pair of neutral Mg and Os atoms in vacuum, lowest electronic state found, unrestricted calculation by scalar-relativistic r2SCAN => ⟨S**2⟩ at r = 2 Å 6.05, ⟨S**2⟩ at r = 2.2 Å 6.06, ⟨S**2⟩ at r = 2.4 Å 6.08
an isolated pair of neutral Ge and I atoms, lowest electronic state found, spin-unrestricted by scalar-relativistic r2SCAN => ⟨S**2⟩ at r = 0.3 Å 0.78, ⟨S**2⟩ at r = 0.35 Å 0.75, ⟨S**2⟩ at r = 0.4 Å 0.75, ⟨S**2⟩ at r = 0.45 Å 8.75, ⟨S**2⟩ at r = 0.5 Å 3.75, ⟨S**2⟩ at r = 0.6 Å 3.76